DFT results

1. tetragonal Au2ZnSnS4 (I-42m, tetragonal): PBEsol E_f -0.25 eV/atom
2. rhombohedral ordered Ga0.8Al0.2P0.4As0.6 (R3m, rhombohedral): SevenNet-l3i5 (machine-learned potential) E_f -0.42 eV/atom
3. tetragonal Sc2Ru4ZnGa (P4/mmm, tetragonal): r²SCAN E_f -0.33 eV/atom
4. orthorhombic ZrVNiSi3 (Amm2, orthorhombic): WC (remark: doubtful: it includes the strain energy of another functional's geometry) E_f -0.53 eV/atom
5. cubic ScRuCoIn (F-43m, cubic): PET-OMat-S (machine-learned potential) E_f -0.22 eV/atom
6. Cu2TlGaSe4 (I-42m): N12 E_f -0.31 eV/atom
7. triclinic AgAlSiTe3Se (P1, triclinic): LDA E_f -0.26 eV/atom
8. tetragonal Sc2O (P4/nmm, tetragonal): PBEsol E_f -2.03 eV/atom
9. cubic Hf2MnRu (Fm-3m, cubic): revTPSS E_f -0.46 eV/atom
10. monoclinic TaTi2CN2 (Cm, monoclinic): PET-OMat-S (machine-learned potential) E_f -1.02 eV/atom
11. orthorhombic MgSiO3 (magnesium metasilicate) (Ibam, orthorhombic): MACE-MPA-0 (machine-learned potential) E_f -2.95 eV/atom [expt.: MgSiO3 (Pbca): formation enthalpy -1546 kJ/mol (298 K)]
12. Y3Sb2Se (P-3m1): PET-OMat-S (machine-learned potential) E_f -1.38 eV/atom